{"compound": "pristine W(110)", "system": "band of the symmetric C-H stretch of CH3 bonded to C (one mode per cell) at the reacting site after the step EtSH → SEt* + H* (EtSH dissociates at a bond to H), cell covering 1.1 square nanometres", "method": "rev-vdW-DF2", "remark": "such values missed their lab check in r2SCAN+rVV10; the product may have lower forms", "harmonic frequency [cm^-1]": 2931}
{"compound": "Mg₃CdTe₄", "space_group": "P4̄3m", "system": "As-on-Cd substitution (As_Cd), atomically ordered alloy", "method": "r2SCAN+rVV10", "number of unpaired electrons per defect of charge +1": 0.0, "number of unpaired electrons per defect of charge 0": 1, "number of unpaired electrons per defect of charge -1": 0.0, "As site-projected magnetic moment inside the PAW augmentation sphere, defect charge 0 [μB]": 0.32}
{"compound": "OsAl", "space_group": "Pm3̄m", "system": "vacancy-assisted Cd migration, occupying the Al lattice site, associated with a missing Al atom", "method": "RPBE on r2SCAN geometries", "remark": "not checked against measurements; in the lowest pair an atom of Os has filled the Al vacancy and left its own site empty", "solute–vacancy binding energy (positive = attractive) [eV]": 0.74}
{"compound": "a bilayer of GaSe-type GaInSe2 (Se-Ga-In-Se from the bottom) in AbbA CaaC stacking", "system": "sites lettered from the bottom, anions in capitals", "method": "rev-vdW-DF2 with spin-orbit coupling", "remark": "not checked against measurements", "valence band maximum with respect to the top-side vacuum level, at 0.19 of the Γ→K distance [eV]": -5.908, "proportion of the valence-band-edge state localised in layer 1 from the bottom [%]": 38, "proportion of the valence-band-edge state localised in layer 2 from the bottom [%]": 62, "E_CBM(Γ) − E_vac (top side) [eV]": -5.009, "fraction of the CBM probability density in layer 1 from the bottom [%]": 60, "fraction of the CBM probability density in layer 2 from the bottom [%]": 40}
{"compound": "hydroxylated wurtzite ZnO(0001) (5.6 bridging OH/nm²)", "system": "surface O atom (bonded to Zn, and to Si of the adsorbate; 0.1 Å above the adsorbate-free surface's top heavy atom) beside the adsorbed product of the step O-H* + SiH3(NiPr2) → O-SiH3* + HNiPr2, surface coverage 0.92 nm⁻²", "method": "r2SCAN ΔSCF on r2SCAN+rVV10 geometries", "remark": "its lab check passed, but had no case like this; the slab has an unscreened polarization field; the product may have lower forms", "O 1s XPS shift due to final-state effects, measured from the substrate's own peak [eV]": 0.64}
{"compound": "KTaO₃", "space_group": "Pm3̄m", "system": "cubic perovskite, ideal tensile test along [111], cell free to relax under zero stress in the other components", "method": "DFT-PBEsol", "remark": "past the first instability in r2SCAN", "true axial stress σt under 1% tensile strain [GPa]": 2.53, "true axial stress σt under 2.5% tensile strain [GPa]": 6.25, "true axial stress σt under 5% tensile strain [GPa]": 12.3, "true axial stress σt under 7.5% tensile strain [GPa]": 18.2, "true axial stress σt under 10% tensile strain [GPa]": 23.8, "true axial stress σt under 12.5% tensile strain [GPa]": 29.2}
{"compound": "α-Al₂O₃", "system": "O self-interstitial paired with a Si-on-Al substitution (Oᵢ–Si_Al), charge -3, atom: O with 4 Al at 1.77 to 2.02 Å and 3 O at 2.15 to 2.30 Å, part of the defect", "method": "r2SCAN ΔSCF", "remark": "such values missed their lab check", "O 1s core-level binding energy shift from the defect-free crystal [eV]": -2.55, "initial-state component of the oxygen 1s XPS chemical shift, referenced to the defect-free host [eV]": -2.51, "final-state contribution to the O 1s core-level shift relative to the perfect crystal [eV]": -0.04}
{"compound": "gaseous GeH2(OH2)", "system": "name: aquadihydridogermanium", "method": "binary-encounter-Bethe (BEB) theory on G0W0 levels//ωB97X-D3(BJ)", "remark": "not checked against measurements", "Maxwellian electron-impact ionization rate coefficient at Te = 2 eV [m³/s]": 6.2e-16, "Maxwellian electron-impact ionization rate coefficient at Te = 3 eV [m³/s]": 3.6e-15, "Maxwellian electron-impact ionization rate coefficient at Te = 5 eV [m³/s]": 1.8e-14, "Maxwellian electron-impact ionization rate coefficient at Te = 10 eV [m³/s]": 7.1e-14}
{"compound": "TaN", "space_group": "P6̄2m", "system": "Fe interstitial defect (Feᵢ)", "method": "PBEsol on r2SCAN geometries", "remark": "not checked against measurements; may not be converged with the cell's size", "E_sol(Fe) vs. bulk Fe [eV]": 5.97}
{"compound": "alpha-quartz SiO₂", "space_group": "P3₂21", "system": "Mg-on-Si substitution paired with an As-on-Si substitution (Mg_Si–As_Si), minimum-energy configuration at every charge state", "method": "HSEsol", "remark": "not checked against measurements", "lowest eigenvalue of the elastic dipole tensor in charge state -1, with the Fermi level at the VBM (positive for lattice expansion) [eV]": -1.2, "intermediate principal value of the elastic dipole tensor (positive = expansive) for charge state -1, Fermi level at the VBM [eV]": 1.2, "largest principal value of the elastic dipole tensor in charge state -1 with the Fermi level at the VBM (positive for lattice expansion) [eV]": 7.0}
{"compound": "ZrSi₂", "space_group": "Cmcm", "system": "vacancy-assisted Re migration, Zr-site substitution with a V_Zr partner, c < a < b setting", "method": "DFT (r2SCAN)", "remark": "not checked against measurements; an upper bound; activation energies built on it missed their lab check", "migration energy along [100] [eV]": 4.01, "upper-bound migration barrier for diffusion in the (010) plane [eV]": 4.32, "highest transition-state energy among the impurity hops, referenced to the ground-state impurity–vacancy complex [eV]": 3.48}
{"compound": "monoclinic HfO₂", "space_group": "P2₁/c", "system": "H interstitial defect paired with a Ca-on-Hf substitution (Hᵢ–Ca_Hf), charge -1, atom: O with 1 H at 0.99 Å, 2 Hf at 2.09 to 2.22 Å and 1 Ca at 2.30 Å, 1.0 Å from the defect", "method": "PBEsol ΔSCF on r2SCAN geometries", "remark": "such values missed their lab check", "O 1s XPS chemical shift vs. the equivalent site in the defect-free crystal [eV]": 1.24, "ΔEB(O 1s) relative to the perfect-crystal O site average [eV]": 1.00}
{"compound": "TiO₂(001) (anatase, hydroxylated, terminal OH at 4.7 nm⁻²)", "system": "N atom (bonded to 2 C and Hf, and to Ti of the surface) of intact adsorbed HfCp(NMe2)3, surface coverage 0.78 nm⁻²", "method": "PBEsol ΔSCF on r2SCAN+rVV10 geometries", "remark": "its lab check passed, but had no case like this; the real surface's full reconstruction is left out; at best metastable, as a reacted form is lower", "binding energy Eb of the nitrogen 1s level with respect to the vacuum level of the surface without adsorbates (calibrated to one measured line) [eV]": 403.90}
{"compound": "polar Pca2₁ HfO₂ with cation-site fractions of 3.12% Sc and 3.12% V", "system": "zero stress, one Hf₃₀ScVO₆₄ special quasirandom structure (SQS)", "method": "hybrid DFT (HSE06)", "remark": "not checked against measurements", "a lattice parameter [Å]": 5.265, "b [Å]": 5.024, "c-axis length [Å]": 5.058}
{"compound": "oxygen vacancy in amorphous In–Ga–Zn–O (In:Ga:Zn = 5:1:3)", "system": "mean over samples", "method": "HISS + transition-state theory with r2SCAN prefactors", "remark": "a learned potential made the glass; not checked against measurements", "defect diffusivity at 100 °C in charge state +2, as log10(D in cm²/s)": -22.3, "defect diffusivity at 200 °C in charge state +2, as log10(D in cm²/s)": -17.8}
{"compound": "N/Si(100), coverage 6.8 N nm⁻², adsorbed on the clean p(2×2) buckled-dimer reconstruction", "system": "removal of one surface atom as Si(g), simulation cell with a 1.18 nm² cross-section parallel to the surface", "method": "rev-vdW-DF2//r2SCAN+rVV10", "remark": "not checked against measurements; a rebuilt layer, which a real surface needn't reach; an upper bound", "E_rem, lowest value among the sites found, any ligands sourced from the surface [eV]": 4.82}
{"compound": "interstitial Ir atom in organosilicate glass (SiCOH) with one methyl per three Si atoms", "system": "q = +2, EF = Eg/2 above the VBM, average of the lowest-energy sites of all cells", "method": "DD-PBE0 on r2SCAN geometries", "remark": "not checked against measurements; the glass is a bond-switching model; this method may prefer other sites", "incorporation energy relative to an isolated Ir atom [eV]": 0.56}
{"compound": "TaP", "space_group": "I41md", "system": "free-standing 0.57 nm thick (001) film, 4 atomic layers, unlike faces with the top one Ta-terminated, with 9 H atoms/nm² adsorbed in an ordered layer on the top face, 300 K, current along the less conductive in-plane <100> axis", "method": "RPBE on rescaled r2SCAN geometries", "remark": "not checked against measurements; the relaxation wasn't fully converged; functionals differ widely on its moments; another spin state competes", "ballistic conductance divided by width (Gb/W) [G₀/nm]": 3.30, "area-normalized ballistic conductance [×10¹⁵ S/m²]": 0.445, "ballistic conductance per area normalized to the bulk value": 8.83, "conductivity ratio σ/σ_bulk assuming equal, constant relaxation times": 4.86, "ballistic conductance normalised by that of the bare film for the same transport direction": 0.667}
{"compound": "Ru occupying Sc sites at the coincidence-lattice interface of Al₃Sc(111) against N-terminated TaN(0001) (WC structure)", "system": "ground-state solute site, one solute per 0.87 nm² of interface, lattice-matched at 1:4 surface cells with a 0° twist, TaN strained by -1.6% and -1.6%", "method": "DFT (r2SCAN)", "remark": "an idealized interface, with no sites tried inside the TaN", "solute-to-nearest-Al distance for the Ru solute [Å]": 2.66, "QTAIM charge of the Ru solute [e]": -2.45, "Voronoi volume of the Ru solute [Å3]": 15.7}
{"compound": "monoclinic ZrO₂", "system": "Mg-on-Zr substitution paired with a C-on-O substitution (Mg_Zr–C_O), minimum-energy configuration at every charge state", "method": "hybrid DFT (HSE06)", "remark": "the supercell may bias an open shell's anisotropy; not checked against measurements", "strain derivative of the formation energy in charge state 0 under tensile biaxial strain in the (001) plane [meV/%]": -10, "slope of defect formation energy vs. axial tensile strain, uniaxial stress in the [100] direction, q = 0 [meV/%]": -58}
{"compound": "vitreous MgSiO₃", "system": "reaction Mg-O + NH3 → Mg-NH2 + H-O of one molecule with one Mg-O bond, one representative site: d(Mg–O) = 1.96 Å, attacked Mg neighbors 4 O, leaving O neighbors 1 Si + 3 Mg, ∠Mg–O–X = 90°, 95°, 156° from this bond", "method": "r2SCAN+rVV10", "remark": "not checked against measurements; a learned potential made the glass; other bonds change too; the search is unsure in glasses with a metal", "pre-reactive complex energy relative to the separated reactants (free molecule and empty glass) [eV]": 0.71}
{"compound": "bare Al(111)", "system": "F atom (in F3S, which has no bond to the surface; bonded to S; F-S 1.58 Å; one of 2 alike) of reacted SF6 (split into F3S (with no bond to the surface) and 3 × F (on Al)), coverage 0.91 per nm²", "method": "RPBE ΔSCF on r2SCAN+rVV10 geometries", "remark": "not checked against measurements; other products may be lower; a charge-transfer final state, so the main line may lie higher", "F 1s binding energy shift relative to F bonded to S in gas-phase SF₆ (work function of the adsorbate-free surface added) [eV]": -4.24}
{"compound": "h-BN", "space_group": "P6₃/mmc", "system": "Si-on-B substitution paired with antisite B on the N sublattice (Si_B–B_N), defect charge -1, lattice constants taken from experiment", "method": "DFT (r2SCAN)", "remark": "such values missed their lab check", "N 1s binding-energy shift from the defect-free crystal in the initial-state approximation (average of 2 atoms 2.4 Å from the defect center) [eV]": -1.01, "N 1s binding-energy shift from the defect-free crystal in the initial-state approximation (average of 2 atoms 2.6 Å from the defect center) [eV]": -1.12, "N 1s binding-energy shift from the defect-free crystal in the initial-state approximation (average of 2 atoms 2.9 Å from the defect center) [eV]": -1.32}
{"compound": "HfO₂-on-SiO₂ dielectric stack on the (001) surface of silicon", "system": "O atom (bonded to 3 Hf at 2.01 to 2.21 Å; 0.3 Å from the defect's centre; 3.2 Å into the amorphous HfO2 from the SiO2/HfO2 interface nearest the channel's upper face) at an O vacancy (charge +2; 3.5 Å into the amorphous HfO2 from the SiO2/HfO2 interface nearest the channel's upper face) in a stack", "method": "r2SCAN ΔSCF on HSE06 geometries", "remark": "atoms' shifts narrowly missed their lab check; one small model of the interface; atoms move off their sites; the defect has rebonded away from its first site; a final state kept from drawing electrons into an empty level; includes this model's interface dipole", "O 1s BE shift vs. the mean BE inside defect-free a-SiO₂ on the channel's top surface [eV]": -1.00}
{"compound": "β-Si₃N₄", "system": "As-on-N substitution (As_N), 6h site of nitrogen, -2 charge state, off-site relaxed As", "method": "DFT-PBEsol", "remark": "its small supercell probably lowers the symmetry", "on-site spring constant k_min of arsenic in the most compliant direction [eV/Å²]": 7.3, "on-site force constant of As along the intermediate principal axis [eV/Å²]": 18.6, "on-site spring constant k_max of arsenic in the direction of greatest stiffness [eV/Å²]": 27.0}
{"compound": "HfZrO₄", "space_group": "Cmmm", "system": "Pd-on-Hf substitution (Pd_Hf)", "method": "G0W0 from r2SCAN + r2SCAN relaxation energies", "remark": "less sure for a partly filled d or f shell; the host's gap may be too narrow; not converged with the cell's size; not checked against measurements", "(−3/−4) thermodynamic transition level above the valence band edge [eV]": 4.44}
{"compound": "reaction Rh(acac)* + O* → Rh* + CH₃C(O)₂CHC(CH₃)O* on Rh(100)", "system": "acac: acetylacetonate", "method": "r2SCAN+rVV10//rev-vdW-DF2", "remark": "this method puts whole depositions too far uphill", "ΔE_rxn (species adsorbed separately) [eV]": 0.72}
{"compound": "Bi on Ni's site in amorphous Ni50Zr50", "system": "mean over sites", "method": "PBEsol on r2SCAN geometries", "remark": "not checked against measurements; a learned potential made the glass; only 2 sites gave a value", "substitutional defect formation energy (bulk Bi and bulk Ni reservoirs) [eV]": 0.96}
{"compound": "4H-SiC:Te (P63mc, 1.56% of C sites, [Te] = 7.6×10²⁰ cm⁻³)", "system": "periodic array of neutral dopants, site beside 4 Si (hexagonal), at the undoped r2SCAN lattice, lowest competing form, site symmetry 3m", "method": "DFT (r2SCAN)", "remark": "not checked against measurements", "energy relative to the preferred form with site symmetry m [eV]": 0.22, "mean nearest-neighbour distance of tellurium [Å]": 2.373, "smallest interatomic separation between Te and its nearest neighbors (NN) [Å]": 2.358, "largest first-shell Te–neighbor separation [Å]": 2.378, "Te displacement from the substitutional site [Å]": 0.05}
{"compound": "cubic diamond (C)", "system": "substitutional Au dopant (Au_C), charge -2, spin 1/2, about Cs symmetry, nucleus: C with 4 C at 1.52 to 1.55 Å, 2.32 Å from the atom with the most spin, mean of 2 alike", "method": "hybrid DFT (HSE06)", "isotropic HFCC for ¹³C [MHz]": 32.5, "dipolar ¹³C hyperfine coupling constant T (A∥ = a_iso + 2T) [MHz]": 2.89, "integrated spin magnetization in the atom's Voronoi volume [electrons]": 0.025, "Ns↑ − Ns↓ in the atom's PAW sphere [electrons]": 0.005, "atomic p spin population ρp (PAW sphere) [electrons]": 0.014}
{"compound": "HfO2/SiO2 on Si0.75Ge0.25(001) strained to Si", "system": "Si atom (bonded to 1 S at 2.11 Å, 2 Ge at 2.34 Å and 1 Si at 2.42 Å; bonded to the added S; 0.9 Å into the Si0.75Ge0.25 from the Si0.75Ge0.25/SiO2 interface at the channel's lower face) at a Si dangling bond (backed by two Ge and one Si) with added S (charge -1; 0.2 Å into the Si0.75Ge0.25 from the Si0.75Ge0.25/SiO2 interface at the channel's lower face) in a stack", "method": "hybrid DFT (HSE06)", "remark": "one small model of the interface; the alloy is an ordered stand-in", "IAO atomic charge of silicon in the electronic ground state [e]": 0.20}
{"compound": "(110)-oriented germanium in which every top surface atom carries one H atom", "system": "etch step (*Ge)(*GeH)2GeF + HF(g) + NH3(g) → (*GeH)2GeF2 + *GeH + NH3(g) (HF breaking the Ge-Ge back bond, with NH3 as the proton's relay), computational cell spanning 1.36 nm² in the surface plane", "method": "rev-vdW-DF2//r2SCAN+rVV10", "remark": "not checked against measurements", "combined adsorption energy E_ads of both molecules in the pre-reaction complex (negative if favourable) [eV]": -1.04, "ΔE (separated reactants → separated products) [eV]": 0.00, "final-state energy relative to the separated reactants (products still adsorbed) [eV]": -0.29, "desorption energy E_des of the volatile product [eV]": 0.29}